Task: estimate the MACE-MPA-0 (machine-learned potential) result for Mg<sub>2</sub>P<sub>2</sub>Pb (space group No. 115).
Answer: bulk modulus B 61 GPa